* K2NaLiMo6Se8 (space group No. 2): r²SCAN E_form -0.9 eV/atom
* Li4Ba6Sr6Ag2Sc6Hf3O24Te6 (space group No. 22): r²SCAN E_form -3.0 eV/atom
* Mg30SnTe32 (space group P-43m): r2SCAN+rVV10 bulk modulus B0 35 GPa
* Sr3LaAl2Ta2O12 (space group No. 224): r²SCAN (remark: the magnetic order is undecided) largest atomic magnetic moment 0.16 μB, μ0M 0.05 T, magnitude of the spin polarisation P at the Fermi energy 80 %